According to r2SCAN+rVV10 shifted to the HSE06 gap, In2S3 (indium sulfide) (Cm) has a static refractive index n(0) of 2.65, an electronic contribution to the dielectric constant of 7.02, an index of refraction at 589 nm of 2.91, a double refraction at long wavelengths of 0.037, a birefringence value (Δn) at λ = 589 nm of 0.181 and a direct optical absorption onset E_onset at 1 μm⁻¹ of 2.33 eV. In the lab, In2S3 (β, I41/amd) shows an electronic permittivity of 6.5 (300 K, n-type). In the lab, In2S3 (γ, P-3m1) shows a refractive index of 3.06 (300 K, As-doped).

At the r2SCAN level, CdAl2B28 (cadmium aluminum boride) (P1) shows a hole mass 19° off [1−10] of 0.70 m₀, a hole effective mass m_h* at 19° from the (001) normal of 1.2 m₀ and a hole mass 4° off [110] of 2.8 m₀.

According to r2SCAN, Ba2Co12Si7 (barium cobalt silicide) (P-6) has a volume per atom of 13.5 Å³/atom.

At the r2SCAN level, Ra2NpN3 (radium neptunium nitride) (Cmme) shows a m_e* along c of 1.9 m₀, an effective mass of electrons along the crystallographic a axis of 2.7 m₀ and an electron effective mass along b of 3.1 m₀.

At the r2SCAN level, CsNS2O4F2 (P2_1/c) shows a volume per atom of 17.6 Å³/atom.

At the r2SCAN+rVV10 level, BaAsSe3 (Pna2_1) shows a Drude plasma frequency of 1.59 eV, an RMS Fermi velocity of 3.49 ×10⁵ m/s, an interconnect figure of merit ρλ of 75.1 ×10⁻¹⁶ Ω m², a plasma frequency along the direction where it is lowest of 0.35 eV, a max. plasma freq. of 2.68 eV and a ρλ along the most favorable axis of 27.1 ×10⁻¹⁶ Ω m².

According to r2SCAN, Sr2La3Si7 (strontium lanthanum silicide) (P-62m) (remark: metallic, and in good metals electrons carry most of the heat) has a ratio of bulk modulus to shear modulus of 2.05, a longitudinal acoustic velocity of 4.92 km s⁻¹, a shear sound velocity of 2.67 km s⁻¹, an average elastic wave velocity v_m of 2.98 km s⁻¹, a θ_D of 304 K and a κ_L,min of 0.67 W m-1 K-1.

According to r2SCAN+rVV10, RbLi2BiCl6 (R-3) has a bulk modulus B of 17 GPa.